Simulation summary

MgAl₂O₄ spinel (Fd3̄m), neutral vacancy on the aluminum sublattice, aluminum chemical potential at its upper limit | r2SCAN | unrelaxed defect formation energy: 14.16 eV | change in total magnetic moment: 3 Bohr magnetons
Sc₃GaO₆ (R3̄), hydrogen interstitial | r²SCAN with HSE06 band edges | (+1/-1) charge transition level above the VBM: 4.00 eV | (+1/-1) charge transition level below the CBM: 2.26 eV
Mg₄TeSe₃ (R3m), manganese dopant on a magnesium site, at (0, 0, 0), Wyckoff 3a | r²SCAN+rVV10 with HSE06 band edges | number of singly occupied orbitals in the +1 charge state: 4 | number of singly occupied orbitals in the 0 charge state: 5
AgCd₂InS₄ (I4̄2m), cadmium-on-indium antisite, under the most favorable growth conditions for the defect | r²SCAN+rVV10 with HSE06 band edges | formation energy with the Fermi level at midgap: 0.62 eV
MgV₄O₁₀ (P1̄), (001)-oriented surface, top layer half a plane of Mg, then O | r²SCAN+U | occupied surface-state energy relative to the VBM: 0.50 eV | azimuthally averaged tensile surface stress: -1.6 N/m
monoclinic ZrO2 (P21/c), Al on Zr's site next to Al on Zr's site | r2SCAN | lowest energy found at a separation of 4.56 Å relative to the nearest-neighbor pair (charge state -2): 0.07 eV
WSeS (P3̄m1), neutral vacancy on the sulfur sublattice, 2d site at (1/3, 2/3, 0.82), S-rich limit | r²SCAN+rVV10 | unrelaxed defect formation energy: 3.75 eV | change in total magnetic moment: 0.0 Bohr magnetons
MgCdSi₂As₄ (I4̄), silicon-on-magnesium antisite | r²SCAN with HSE06 band edges | zero-phonon energy for electron capture at a centre of charge +2: 0.96 eV | structural relaxation energy after a defect of charge +2 captures an electron: 0.28 eV | mean phonon energy of the q → q − 1 electron-capture transition with q = +2: 25 meV | lower bound on the Huang–Rhys factor S for electron capture in charge state +2: 11.1 | classical NMP barrier (e⁻ capture, initial charge state +2): 0.42 eV | emission peak energy for radiative electron capture in charge state +2: 0.68 eV
wurtzite GaN (P63mc), B on Ga's site next to Li on Ga's site | HSE06 | (0/-1) charge transition level above the VBM: 0.70 eV | (0/-1) charge transition level below the CBM: 2.49 eV | (-1/-2) charge transition level above the VBM: 1.40 eV | (-1/-2) charge transition level below the CBM: 1.80 eV
YBi2S4Cl (C2/m) | r²SCAN+rVV10 | exfoliation energy without layer relaxation: 44.9 meV/Å^2 | interlayer d-spacing of the bulk: 4.05 Å | closest interlayer contact distance: 3.12 Å
BaAgSF (P4/nmm), potassium dopant on a barium site | r²SCAN with HSE06 band edges | (0/-1) charge transition level above the VBM: 0.07 eV | (0/-1) charge transition level below the CBM: 2.45 eV
Y3InO6 (R-3), O vacancy, site 18f at 0.03 0.21 0.4 | r²SCAN with HSE06 band edges (remark: further charges may be stable) | E_ZPL (hole capture, initial charge +1): 2.78 eV | lattice reorganization energy λ (h⁺ capture, initial q = +1): 1.16 eV | average phonon energy for hole capture in charge state +1: 44 meV | S (Huang–Rhys, lower bound) for h⁺ capture at q = +1: 26.6 | classical nonradiative hole-trapping barrier (defect charge +1 before capture): 0.57 eV | photoluminescence peak energy for radiative recombination of a valence-band hole with the defect in charge state +1: 1.62 eV
BaPbSi2O6 (Cmcm), (110) surface, ending in Pb over 2 O, from the bulk band edges | r2SCAN | ionisation energy: 6.00 eV
Ag2GaAlO4 (P-3m1), F on O's site, site 2d at 1/3 2/3 0.08 | HSE06 | (+1/0) charge transition level above the VBM: 2.37 eV | (+1/0) charge transition level below the CBM: 0.06 eV
breyite (CaSiO3) (P-1), self-trapped hole | r2SCAN | energy gain upon self-trapping: 0.97 eV | level position above the VBM: 2.35 eV | distortion energy E_dist: 1.38 eV
K₂SnSe₃ (P1̄), (001)-oriented surface, top layer Se, then K, from the bulk band edges | r²SCAN+rVV10 | electron affinity χ: 2.98 eV
Ti3Ni4 (R-3), (10-11) surface, ending in Ni over Ti2Ni and, on the other side, ending in Ni over Ti | r2SCAN | avg. surface energy γ_s: 2.34 J/m2 | average of the principal surface stresses (mean of both faces, tension positive): 2.0 N/m
β-Ti₃Au (Pm3̄n), neutral vacancy on the gold sublattice, gold chemical potential at its upper limit | r2SCAN | formation energy: 4.59 eV
AgZn₃InS₅ (P1), vacancy on the indium sublattice, Wyckoff site 1a, (x, y, z) = (0.5, 0.74, 0.2), atomic chemical potentials minimizing the defect formation energy | r²SCAN with HSE06 band edges (remark: further charges may be stable) | defect formation energy of the -3 charge state for E_F at the valence band edge: 6.59 eV
PdSeO₄ (C2/c), (110)-oriented surface, top layer half a plane of Pd, then 2 O | r2SCAN | energy separation of unfilled surface states below the conduction-band bottom: 0.57 eV | azimuthally averaged tensile surface stress: 0.1 N/m
TiO(SO₄)·H₂O (P2₁2₁2₁), (101)-oriented surface, top layer half a plane of O, then 2 O and O | r2SCAN | outward relaxation of surface O atoms relative to the slab center: -0.22 Å
MgCdO₂ (R3m), fluorine dopant on an oxygen site, Wyckoff site 3a, (x, y, z) = (0, 0, 0.89), atomic chemical potentials minimizing the defect formation energy | r²SCAN with HSE06 band edges | defect formation energy of the +1 charge state for E_F at the valence band edge: -1.76 eV | defect formation energy of the 0 charge state for E_F at the valence band edge: 0.36 eV
Sr₂VO(AsO₄)₂ (Cc), (101̄)-oriented surface, top layer O, then O and O, from the bulk band edges | HSE06 | ionisation energy: 6.96 eV
ZnSO₄·H₂O (C2/c), (111̄)-oriented surface, top layer O, then SOH | r2SCAN | outward relaxation of surface O atoms relative to the slab center: -0.13 Å
CaSi(BO3)2 (R-3), B on Si's site | HSE06 | (+3/+2) charge transition level above the VBM: 0.57 eV | (+3/+2) charge transition level below the CBM: 7.28 eV | (+2/+1) charge transition level above the VBM: 1.40 eV | (+2/+1) charge transition level below the CBM: 6.46 eV | (+1/-1) charge transition level above the VBM: 2.24 eV | (+1/-1) charge transition level below the CBM: 5.61 eV
Ca₂V₃O₈ (C2/m) | r²SCAN+U | E_hull: 23 meV atom⁻¹ | density: 3.83 g/cm3
YCuSe₂ (P2/m), iron dopant on a copper site | r²SCAN with HSE06 band edges | emission bandwidth at 300 K for hole capture by a center of charge 0: 0.30 eV
zinc-blende SiGe (F-43m), As on Si's site next to interstitial O, an ordered alloy | HSE06 (remark: As_Si–O_i(+1) can rearrange into a lower defect) | pairing energy for p-type limit, E_F = E_v (> 0 is attractive): 0.09 eV | pairing energy for E_F = E_v + E_g/2 (> 0 is attractive): 0.09 eV | pairing energy for n-type limit, E_F = E_c (> 0 is attractive): 0.09 eV | pairing energy for neutral pair from neutral constituents (> 0 is attractive): 0.09 eV
SnTe₅ (C2/m) | r²SCAN+rVV10 | average volume per atom: 33.1 Å3/atom
stannite-type CuZn₂InSe₄, fluorine dopant on a selenium site | r²SCAN with HSE06 band edges | emission bandwidth at 300 K for hole capture by a center of charge -1: 0.36 eV
Sr₆FeIr₂O₁₂ (C2/m) | r2SCAN | net magnetic moment μ: 0.38 Bohr magnetons per atom
Mg₃Ag₄ (I4/mmm), (101)-oriented surface, top layer Ag, then Ag and Mg | r2SCAN | WF: 3.92 eV